Computed values

| Compound | Case | Method | Remark | Rising-edge energy at 0.25 Mb in the O K-edge absorption spectrum [eV] | Spectral centroid E_c of the oxygen K-edge absorption in the range 528 to 548 eV [eV] | Position of the 1st of 2 absorption peaks at the O K edge [eV] | O K-edge XAS peak position (peak 2 of 2) [eV] |
|---|---|---|---|---|---|---|---|
| amorphous InGaZnO4 | O atom (of a hydroxyl; neighbours Ga at 1.93 Å (which has 4 O), Ga at 1.95 Å (5 O); H at 0.978 Å; 0.98 Å from the defect) at interstitial H (charge +1; as a hydroxyl; nearest metals Ga at 2.4 Å, Ga at 2.5 Å, Zn at 2.7 Å, Ga at 3.0 Å and Ga at 3.1 Å), 1 eV broadening, energy scale calibrated to ZnO's measured peak | r²SCAN with a full core hole | such values missed their lab check; a learned potential made the glass | 534.45 | 539.16 | 536.8 | 538.5 |